Calculated properties

At the r²SCAN shifted to the HSE06 gap with spin–orbit coupling level, Cs2Y2Te3Se (No. 156) shows a theoretical absorption edge offset above E_g of 0.99 eV, a direct absorption onset at α = 10 μm⁻¹ of 2.72 eV, an absorption coefficient at 589 nm from direct transitions of 0.00 per μm and a maximum theoretical PV efficiency for a 0.5-micrometer-thick absorber (direct absorption only) of 6.5 %.
According to r²SCAN shifted to the HSE06 gap, AgRu(SO4)2 (No. 12) has a theoretical absorption edge offset above E_g of 0.37 eV, a direct absorption onset at α = 10 μm⁻¹ of 3.15 eV, an absorption coefficient at 589 nm from direct transitions of 0.00 per μm and a maximum theoretical PV efficiency for a 0.5-micrometer-thick absorber (direct absorption only) of 6.0 %.